DFT results

GaKTe2 [I-42d] was studied in r2SCAN, where its calculated density equals 4.15 g/cm3, its energy relative to competing phases equals 35 meV/atom and its E_coh equals 2.87 eV atom⁻¹.